{"formula": "HfSiO4 glass", "case": "Sn incorporated on the Si site (Sn_Si), mean across sites", "xc": "hybrid DFT (HSE06)", "remark": "this method missed its lab check; a learned potential made the glass", "-2 → -1 charge transition level above the valence band top, atoms fixed in the relaxed structure of charge state -2 [eV]": 1.60, "vertical transition level (-2 → -1), depth below the conduction band minimum [eV]": 4.34}